Simulation summary

compound	space group	functional	remark	energy of mixing from Sc3InAlN5 and Y3InAlN5 in the Imm2 structure [meV/atom]
Y2ScInAlN5	Imm2	r²SCAN	doubtful: the cell and its end members may not have kept one structure	9.715